the reaction Ir(CH2CHCH2)(CO)3(g) + 19/4 O2(g) → Ir(s) + 6 CO2(g) + 2 H2(g) + 1/2 H2O(g)
functional: CCSD(T) with measured sublimation enthalpies
ΔrH(298 K): -21.46 eV